Calculated properties

[HSE06] tetragonal RbLiMgS2 in I-4m2, lattice fixed to that of CsLiMgS2: calculated smallest direct gap = 4.152 eV
[r²SCAN] tetragonal Al3PSb2 in I-4m2, -1% equibiaxial strain in (110): calculated smallest direct gap = 1.150 eV